Calculated properties

With DFT-PBEsol, we obtain for the band of the wag of NH2 bonded to Ga (2 modes per cell) at the reacting site before the step N-H* + SiMe3(NMe2) → N-SiMe3* + HNMe2 on GaN(10-10) with NH$_{2}$ and H coadsorbed one per site on all first-layer Ga and N atoms respectively (1.0 nm² cell) (remark: not checked against measurements; rough, from few k-points) a sum of the two in-plane components of the infrared intensity per cell of 190 km/mol.
With DFT (r2SCAN), we obtain for polar Pca2₁ Hf$_{0.5}$Zr$_{0.5}$O$_{2}$ with cation-site fractions of 3.12% Si and 3.12% Ce (stress-free, one quasi-random Hf15Zr15SiCeO64 cell) (remark: not checked against measurements) an average high-frequency dielectric constant ε$_{∞}$ of 4.92.
Calculations on diffusion of the pair of substitutional Cu and a vacancy on Ni sites along the Σ3 (111)[1-10] symmetric tilt grain boundary in CsCl-type NiAl with RPBE (remark: not checked against measurements) yield a segregation energy relative to the same defect in bulk NiAl (negative = favourable) of -0.38 eV.
Calculations on the second transition state in the aqueous cleavage of the Si-O bond of Si(OH)2-O in the ring Si(OH)2O(SiH2O)2 (a cluster model of strained SiO2) by HO2⁻ (keeping its O-O bond) (3 further explicit waters, etchant at 1 mol/L, associative path; at this point: Si-O breaks) with ωB97M-V/SMD//B3LYP-D4 yield a Wiberg bond order (WBO) of the silicon–oxygen bond to the leaving group of 0.23, an IAO atomic charge at the Si centre of 1.89 e and a partial charge on the leaving oxygen from intrinsic atomic orbital analysis of -1.06 e.
Calculations on the aqueous equilibrium [Cu(C2H3O2)2]⁻ + C2H3O2⁻ ⇌ [Cu(C2H3O2)3]²⁻ (ligand, in any protonation state: acetate) with r2SCAN-D4/SMD//B3LYP-D4 with 12 explicit outer waters (remark: the same calculation in ωB97M-V/SMD missed its lab check; the method's mean absolute error on like measurements is 2.9 log units) yield a base-10 logarithm of the binding constant K at 25 °C of 0.8.
With r2SCAN+rVV10, we obtain for the band of the antisymmetric C-H stretch of CH3 bonded to C (mixed with the C-H stretch of CH bonded to two C and two Mo; one mode per cell) at the reacting site after the step Pt(MeCp)Me3 → Pt(MeCp)Me2* + Me* on bare molybdenum (110) substrate (1.1 nm² cell) (remark: not checked against measurements; other bonds also changed, which the equation doesn't show; the product may have lower forms) an absolute IR intensity A per cell (E-field perpendicular to the surface) of 0.3 km/mol.
Calculations on Ti_2 supported on non-terminated Si(100) with a p(2×2) buckled-dimer structure (lowest form found, unreacted with the surface) with rev-vdW-DF2 (remark: the same calculation in r2SCAN+rVV10 missed its lab check; may include a change of the surface itself; an atom lies within the surface; the intact adatom is only metastable; rests on an intact structure that is metastable against reacting with the surface; the flat form isn't level) yield an energy gain per atom on clustering of isolated adatoms (positive if clustering is favorable) of -0.50 eV and an energy to remove one atom from the cluster as an isolated adatom of -1.00 eV.
Calculations on a Cl atom (in Cl3HW; bonded to W; Cl-W 2.27 Å) of the adsorbed product of the step O-WCl4* + AlHMe2 → O-WHCl3* + AlMe2Cl (earlier: WCl5 binds at O-H and loses Cl as HCl) on α-cristobalite SiO$_{2}$(101) surface with 4.9 single silanol groups per nm² (coverage 0.61 per nm²) with r2SCAN+rVV10 (remark: the product may have lower forms) yield a z coordinate relative to the highest non-hydrogen atom of the slab without adsorbate of 2.9 Å.
With LAK + Landauer transport, we obtain for the Ag-decorated (11-23)[1-100] symmetric tilt grain boundary in hcp Ru (substituting for Ru, 3.63 solute atoms per nm²) (remark: the same calculation in r2SCAN missed its lab check on pure metals' clean boundaries; may not be converged) a RA_doped − RA_clean of 0.031 fΩ m², a resistance–area product (RA) of 0.688 fΩ m², an average reflection probability R of 54.6 % and a Landauer–Büttiker conductance per unit area of 0.7931 ×10¹⁵ S/m².
With transition-state theory with Eckart tunneling on ωB97M-V//ωB97X-D3(BJ), we obtain for the gas-phase reaction Ta(CH$_{3}$)$_{3}$Cl$_{2}$ + HCOOH → Ta(HCOO)(CH$_{3}$)$_{2}$Cl$_{2}$ + CH$_{4}$ (remark: this method missed its lab check on rates) a log10 per-collision reaction probability (HPL, 100 °C) of -7.7, a log10 per-collision reaction probability (HPL, 200 °C) of -7.4, a log10 per-collision reaction probability (HPL, 300 °C) of -7.2 and a log10 per-collision reaction probability (HPL, 400 °C) of -7.0.
With hybrid DFT (HSE06), we obtain for a defect pair of a lanthanum-for-aluminum substitution and an yttrium-for-aluminum substitution in sapphire (aluminium oxide) (in its lowest form at each charge) (remark: the supercell may bias an open shell's anisotropy; not checked against measurements) a ΔE$_{f}$ (q = +1, E$_{F}$ = E$_{VBM}$) at a hydrostatic volume change ΔV/V$_{0}$ = -1.5% of 721 meV, a ΔE$_{f}$ (q = +1, E$_{F}$ = E$_{VBM}$) at a hydrostatic volume change ΔV/V$_{0}$ = +1.5% of -707 meV, a ΔE$_{form}$ (-2% biaxial strain, (001) plane, q = +1, E$_{F}$ at VBM) of 2125 meV, a ΔE$_{form}$ (+2% biaxial strain, (001) plane, q = +1, E$_{F}$ at VBM) of -1782 meV, a formation enthalpy change of the defect in charge state +1 with uniaxial loading along [100] to -1% strain, preferred orientation, Fermi energy at the valence-band edge of 338 meV and a formation enthalpy change of the defect in charge state +1 with uniaxial loading along [100] to +1% strain, preferred orientation, Fermi energy at the valence-band edge of -365 meV.
Calculations on a Zn atom (bonded to 4 O; 3.09 Å from the defect) at an O vacancy holding two H (charge 0; as two H on metals; the missing O was bonded to 4 Zn; nearest metals Zn at 1.7 Å, Zn at 2.0 Å, Zn at 2.1 Å, Zn at 2.6 Å and In at 3.1 Å) in amorphous oxide of In and Zn in the atomic ratio 1:5 with DFT (r2SCAN) (remark: not checked against measurements; a learned potential made the glass; with the core hole its sign may differ) yield a Zn 1s binding energy shift without final-state effects, relative to the Zn average in the defect-free film of 0.03 eV and a Zn 1s binding energy shift without final-state effects, relative to the same atom in the absence of the defect of -0.10 eV.
With optB88-vdW//rev-vdW-DF2, we obtain for the reaction Al(CH3CH(CH2)CH3)2(Cp)* → Al(CH3CH(CH2)CH3)2* + (Cp)* on Al/Cu-terminated η2-CuAl(001) (axes b < c < a) (remark: the same calculation in rev-vdW-DF2 missed its lab check; an adsorbate's ring lies on the surface, and has nearly left its metal) a barrier height from the adsorbed reactant to the transition state of 0.30 eV.
With optB88-vdW on rev-vdW-DF2 geometries, we obtain for an ordered monolayer of the alcohol C10H5F17O (R-OH → RO* + ½ H2, R = 1H,1H,2H,2H-perfluorodecyl) on adsorbate-free Pt(111) surface (3 molecules per nm², 1 per cell) (remark: not checked against measurements) an energy of reaction per attached molecule starting from the unfunctionalised substrate and the gas (negative if downhill) of -0.68 eV.
Calculations on Sc on Si's site next to a vacancy of C in 4H-SiC (P63mc) (4H polytype, charge -2, spin 1/2, on the hexagonal site of C and the quasi-cubic site of Si, about Cs symmetry, nucleus: Si with 4 C at 1.85 to 1.89 Å, 5.25 Å from the atom with the most spin, mean of 2 alike) with DD-PBE0 on HSE06 geometries (remark: the isotropic part lacks core polarization) yield an isotropic HFCC of ²⁹Si of -10.2 MHz and an axial component b of the ²⁹Si hyperfine tensor (A∥ = a + 2b) of -1.07 MHz.
With harmonic transition-state theory on r2SCAN+rVV10//rev-vdW-DF2, we obtain for the Cu(hfac)(cod)* → Cu(cyclo[CH$_{2}$CH$_{2}$CHCHCH$_{2}$CHCHCH])(hfac)* + H* step on the aluminum-terminated θ-CuAl$_{2}$(001) surface precovered with 1.6 CH$_{3}$CH(CH$_{2}$)CH$_{3}$ per nm² (1.83 nm² cell, cod: 1,5-cyclooctadiene, hfac: hexafluoroacetylacetonate) (remark: the same calculation in rev-vdW-DF2 missed its lab check on clean surfaces' barriers; the surface itself rearranges; an adsorbed state may be short-lived; it may split as it lands; the layer has a lower arrangement that the search missed; may be too fast, as any rise to the separated fragments isn't counted) a decadic logarithm of the forward rate coefficient in s⁻¹ at 200 °C of -3.6, a decadic logarithm of the forward rate coefficient in s⁻¹ at 300 °C of -0.6 and a decadic logarithm of the forward rate coefficient in s⁻¹ at 400 °C of 1.5.
With RPBE//rev-vdW-DF2, we obtain for SiH$_{4}$/Ir(111) precovered with hfac at a density of 1.9 nm⁻² (1.61 nm² cell, hfac: hexafluoroacetylacetonate) (remark: the same calculation in rev-vdW-DF2 missed its lab check on clean surfaces; it may split as it lands) an adsorbate binding energy (negative = attractive) of 0.18 eV.
Calculations on parallel bilayer MoSi$_{2}$N$_{4}$ at the midpoint between the AbBcBbA BcCaCcB and AbBcBbA CaAbAaC stackings (at +4% biaxial strain, sites lettered from the bottom, anions in capitals) with DFT (LDA) (remark: not checked against measurements) yield an E − E(AbBcBbA BcCaCcB) of 15.01 meV per unit cell and a vertical distance between the nearest atomic planes of adjacent layers of 3.074 Å.
With HSE06 (relaxed in HSE06), we obtain for F on O's site in amorphous In-Ga-Zn oxide (In:Ga:Zn = 3:2:1) (at an O site originally bonded to Ga at 1.88 Å, Zn at 2.15 Å, In at 2.17 Å, Ga at 2.25 Å) (remark: a learned potential made the glass; not checked against measurements; one site in one model) a Fermi level, counted upwards from the conduction band minimum, at which the ion takes two electrons and parts into a neutral O vacancy and a distant ion (charge +1) of 0.37 eV.
With ωB97M-V/SMD//B3LYP-D4, we obtain for the wet-etch step in which water cleaves the Ti-O bond of Ti(OSiH$_{3}$)$_{2}$(OH)-OSiH$_{3}$ (cluster model of Ti silicate) (3 further explicit waters, in pure water, hydrolysis) (remark: this method missed its lab check; the metal has fewer neighbors than in many solids, so may react far more easily than its film; the metal may hold too few waters; ωB97M-V's barriers on metals are below measured ones; forms with a further bridge, which can be much lower, were left out) a gas-phase electronic energy component of the Gibbs free energy of activation at 25 °C of -13.6 kJ mol⁻¹, a continuum solvation contribution to ΔG‡ at 25 °C of -3.2 kJ mol⁻¹, a vibrational zero-point term in the activation Gibbs energy at T = 25 °C of 10.5 kJ mol⁻¹, a ΔH‡_thermal (25 °C, excl. ZPE) of -4.9 kJ mol⁻¹ and a contribution of the entropy of activation to ΔG‡ at 25 °C (−TΔS‡) of 61.4 kJ mol⁻¹.
Calculations on an extra Ag atom in amorphous InGaZnO4 (mean over cells' lowest sites) with r2SCAN+rVV10 on r2SCAN geometries (remark: not checked against measurements; a learned potential made the glass) yield a (+1/+2) CTL above the VBM of 0.28 eV.
Calculations on Si interstitial in a-Ta$_{2}$N (relaxed from the largest voids, mean over sites) with DFT (r2SCAN) (remark: not checked against measurements; a learned potential made the glass; the glass settled further at some sites; an estimate, as the glass settled further at some sites) yield a heat of solution relative to bulk Si of -0.27 eV.
Calculations on InSb (space group F-43m) doped with 9.0×10²⁰ cm⁻³ Be occupying 6.25% of the In sublattice (periodic array of neutral dopants, at the undoped r2SCAN+rVV10 lattice, site symmetry -43m) with DFT (r2SCAN) (remark: not checked against measurements) yield an average distance from Be to its nearest neighbors of 2.521 Å, an off-centre displacement of beryllium of 0.00 Å and an average nearest-neighbor distance of the replaced atom in the undoped crystal of 2.824 Å.
Calculations on the one-electron reductive loss of 3 H$_{2}$O from aqueous [Cu(NH$_{2}$OH)$_{3}$(H$_{2}$O)$_{3}$]²⁺ giving [Cu(NH$_{2}$OH)$_{3}$]⁺ (ligand, in any protonation state: hydroxylamine) with r2SCAN-D4/SMD//B3LYP-D4 with 12 explicit outer waters (remark: the method's mean absolute error on like measurements is 0.30 V; a species may have a lower form) yield a standard half-cell reduction potential versus SHE of -0.14 V.
Calculations on Ru on Ti's site in rutile TiO2 (P42/mnm) (charge 0, spin 1, about D2h symmetry, nucleus: Ti with 6 O at 1.91 to 1.99 Å, 2.93 Å from the atom with the most spin, mean of 2 alike) with hybrid DFT (HSE06) (remark: not checked against measurements; the sign means little, as η is near 1) yield a C$_{Q}$(⁴⁷Ti) of -15.3 MHz and an asymmetry parameter η of 0.94.
With HSE06 on r2SCAN geometries, we obtain for an H atom (of a hydroxyl; nearest O at 0.997 and 1.74 Å; its O has Zn at 2.01 Å (which has 4 O), Zn at 2.05 Å (4 O), In at 2.42 Å (5 O)) at an O vacancy holding two H (charge +2; as one H on metal and a hydroxyl; the missing O was bonded to 2 In and 2 Zn; nearest metals In at 2.1 Å, In at 2.2 Å, Zn at 2.6 Å, Zn at 3.1 Å and Zn at 3.2 Å) in amorphous In-Ga-Zn oxide (In:Ga:Zn = 2:1:3) (remark: such values missed their lab check, which had only other elements; a learned potential made the glass) a ²H QCC (C_Q) of 0.202 MHz and an electric field gradient asymmetry parameter of 0.02.
Calculations on a Ga atom (bonded to 5 O at 1.85 to 2.04 Å) in amorphous oxide of In and Ga in the atomic ratio 1:2 (defect-free, quenched sample 7) with LAK on r2SCAN geometries (remark: such values missed their lab check; a learned potential made the glass) yield a ⁷¹Ga quadrupole coupling constant (C_Q) of -10.8 MHz.
With LAK on r2SCAN geometries, we obtain for an H atom (of a hydroxyl; nearest O at 0.968 and 2.08 Å; its O has Ga at 1.86 Å (which has 4 O), Ga at 1.97 Å (5 O)) at interstitial H (charge -1; as a hydroxyl; nearest metals Ga at 2.4 Å, Ga at 2.4 Å, Ga at 2.9 Å, Ga at 3.3 Å and Ga at 3.4 Å) in amorphous Ga2O3 (remark: such values missed their lab check, which had only other elements; a learned potential made the glass; metals trap two of the electrons; includes a lasting rearrangement of the glass) a ²H QCC (C_Q) of 0.286 MHz and an electric field gradient asymmetry parameter of 0.08.
With ωB97M-V/C-PCM//B3LYP-D4, we obtain for the aqueous In(OH)F(H$_{2}$O)-NHIn(OH)$_{2}$(H$_{2}$O) + OH⁻ reaction (In–N cleavage, InN cluster model) (3 further explicit waters, etchant at 1 mol/L, hydrolysis) (remark: this method missed its lab check; the change with temperature is unreliable; the metal has fewer neighbors than in many solids, so may react far more easily than its film; the metal may hold too few waters; ωB97M-V's barriers on metals are below measured ones; forms with a further bridge, which can be much lower, were left out) a lg(k/s⁻¹) per bond from Eyring theory at 80 °C and c(etchant) = 1 mol/L of 3.0.
With harmonic transition-state theory on rev-vdW-DF2, we obtain for the reaction C2H6* → 2 CH3* on Mo/Si-terminated tetragonal MoSi2(110) (remark: this method missed its lab check on barriers) a decadic logarithm of the forward rate coefficient in s⁻¹ at 200 °C of -14.9, a decadic logarithm of the forward rate coefficient in s⁻¹ at 300 °C of -10.2, a decadic logarithm of the forward rate coefficient in s⁻¹ at 400 °C of -6.9, a log₁₀(k_−1/s⁻¹), reverse step, per site with θ = 1 for each reacting adsorbate, T = 300 °C of -5.3 and a log10 of the reaction probability per gas-surface collision at 300 °C of -21.9.
Calculations on a substitutional gold impurity in carbon (Fd-3m) (net spin 1 μB at charge +2 and 2 μB at charge +1) with hybrid DFT (HSE06) (remark: the spin is unsure; such energies were too low in their lab check) yield a vertical emission energy for radiative capture of an electron by the defect in charge state +2 of 4.50 eV, a vertical photoionization energy for electron emission from charge state +1 of 4.88 eV, a photon energy of vertical emission on hole capture at charge +1, if radiative of 0.41 eV and an E$_{abs}$ for hole photoemission to the valence band from q = +2 (vertical) of 0.79 eV.
With HSE06 on r2SCAN geometries, we obtain for a Zn atom (bonded to 5 O; 3.62 Å from the defect) at interstitial H (charge -1; as a hydroxyl; nearest metals Ga at 2.4 Å, Ga at 2.5 Å, In at 2.6 Å, In at 2.7 Å and Zn at 3.2 Å) in amorphous oxide with a metal composition of In:Ga:Zn = 3:1:2 (remark: such values missed their lab check; a learned potential made the glass; it may ionize in a larger cell; metals trap two of the electrons, and in HSE06 such forms are almost never as stable as charge +1) a ⁶⁷Zn NQCC (C_Q) of 9.0 MHz.